First-principles data

r2SCAN+DMFT at 600 K with a fixed double counting, paramagnetic run on Li2Mg3VMo6N12 (P-31m), double counting: fixed, bands: r2scan, kelvin: 600 finished: paramagnet's gap by DMFT = 0.0 eV, paramagnet's largest lasting local moment along one axis by DMFT = 1.01 μB, largest instantaneous local moment along one axis by DMFT = 1.81 μB
r²SCAN run on SrCrCoPdP3 (Pc) (remark: the magnetic order is undecided) finished: net magnetic moment = 0.29 μB per atom